CaSn₂S₄ (calcium tin sulfide) (Cmmm) by r²SCAN+rVV10 → modulus of rigidity (G) 32 GPa, modulus of elasticity in tension 81 GPa
Cu₃HfO₄ (copper hafnium oxide) (C2/m) by r²SCAN → modulus of rigidity (G) 29 GPa, modulus of elasticity in tension 80 GPa
Mg2AlTaN4 (Pmn21) by r²SCAN → modulus of rigidity (G) 72 GPa, modulus of elasticity in tension 187 GPa
RbTlS₂ (rubidium thallium sulfide) (R3̄m) by r²SCAN+rVV10 → modulus of rigidity (G) 9 GPa, modulus of elasticity in tension 25 GPa
BaSiO₃ (P6₃/mmc) by r²SCAN → modulus of rigidity (G) 44 GPa, modulus of elasticity in tension 116 GPa
SrTa₂Si₄O₁₄ (Pc) by r²SCAN → modulus of rigidity (G) 58 GPa, modulus of elasticity in tension 145 GPa
Sn₃Te₂Se (Pnma) by r²SCAN+rVV10 → modulus of rigidity (G) 16 GPa, modulus of elasticity in tension 39 GPa
wulfenite (PbMoO₄) by r²SCAN+U → modulus of rigidity (G) 26 GPa, modulus of elasticity in tension 70 GPa [expt.: shear modulus = 25 GPa (wulfenite, single crystal, 298 K, isotropic average), Young's modulus = 66 GPa]